Calculated properties

DFT (LDA) predicts that the (101) surface of B11 TiAg (space group P4/nmm) (10.8 Å film) has an E$_{vac}$ − E$_{F}$ of 4.1 eV.